compound	functional	remark	WF [eV]
coherently strained Rh monolayer on Cu(111)	r²SCAN+rVV10	the slab's magnetism may be an artefact; the added element's arrangement is assumed	5.5
one layer of pseudomorphic Cu on Ru(0001)	GGA-PBEsol	the added element's arrangement is assumed	4.7